Formula, Space group, Method, Width of hyperbolic range [eV], Mean interband ε2 from 800 to 2500 nm
MgCu2Ga4, C2/m, r²SCAN, 0.00, 60
Sc3Cu8, C2/m, r²SCAN, 0.00, 35
Sr2Pd3AuGa4, P-4m2, r²SCAN, 0.00, 44
LaPtAl, Pbcm, r²SCAN, 0.00, 38